Computed values

[PBEsol] monoclinic MnFe4Ni3 in C2 (remark: doubtful): ΔHf = 0.0 eV/atom